{"formula": "tetragonal Ag2HgSiO4", "sg": "I-4", "xc": "DFT-HSE06", "theoretical least direct gap [eV]": 1.49, "theoretical band gap with spin-orbit coupling [eV]": 0.92}
{"formula": "monoclinic ZnInSb2Se4S2", "sg": "P2_1/m", "xc": "r²SCAN+rVV10", "net moment [μB per atom]": 0.0}
{"formula": "hexagonal Zn8In3Ga5O20", "sg": "P6_3/mmc", "xc": "DFT-r2SCAN", "energy of formation [eV per atom]": -1.8}
{"formula": "monoclinic NiRuSi2", "sg": "P2_1", "xc": "DFT-r2SCAN", "energy of formation [eV per atom]": -0.6}
{"formula": "GaAl3O6", "sg": "R3", "xc": "r²SCAN+rVV10", "shear modulus [GPa]": 148, "Young's modulus [GPa]": 372}
{"formula": "rhombohedral ordered Sr0.25Ca0.75Se", "sg": "R-3m", "xc": "the study of doping limits (r²SCAN+rVV10, against HSE06's band edges)", "n-type doping limit below the conduction-band bottom [eV]": -1.24, "p-type doping limit above the valence-band top [eV]": -0.58, "higher doping limit [eV]": -0.58}
{"formula": "m-LaNbO4", "xc": "DFT-r2SCAN", "electronic permittivity": 4.42, "lowest optical vibration at Γ [cm⁻¹]": 94, "highest vibration at Γ, with the longitudinal shift [cm⁻¹]": 826}
{"formula": "rhombohedral LiSr3AlSb2Se2 (11-20)", "sg": "R3m", "xc": "r²SCAN+rVV10", "surface energy [J/m²]": 0.7}
{"formula": "hexagonal BaTa2MoO6", "sg": "P-62m", "xc": "G0W0 with spin-orbit coupling", "theoretical band gap [eV]": 2.4}
{"formula": "orthorhombic Ba2InN", "sg": "Cmcm", "xc": "r²SCAN+rVV10", "volume [Å³ per atom]": 29}
{"formula": "tetragonal Mg5PtIn", "sg": "P4/mmm", "xc": "DFT-r2SCAN", "volume [Å³ per atom]": 21}
{"formula": "orthorhombic Rb3Mg2ZnAs3", "sg": "Pmmn", "xc": "HSE06+D3", "theoretical least direct gap [eV]": 1.90, "theoretical band gap with spin-orbit coupling [eV]": 1.70, "density [g/cm³]": 4.27, "energy above competing phases [meV/atom]": -6}
{"formula": "Cs2MgGeTe2Se2", "sg": "P-421m", "xc": "HSE06+D3", "theoretical band gap [eV]": 2.1}
{"formula": "Cu4NiIn3Te8", "sg": "P-4", "case": "(102) surface, slab: large", "xc": "DFT-r2SCAN", "adsorption energy of H by r2SCAN [eV]": 0.26}
{"formula": "rhombohedral La15Al16O48 (10-14)", "sg": "R32", "xc": "DFT-r2SCAN", "surface energy [J/m²]": 1.5}
{"formula": "Li4Sr2LuAlSiN6", "sg": "Cm", "case": "(131) surface", "xc": "DFT-r2SCAN", "surface energy [J/m²]": 1.0}